Calculated properties

r²SCAN+rVV10 gives Hg8Cd3TaTe8S4 (Cm) a mean atomic volume of 32 A^3/atom.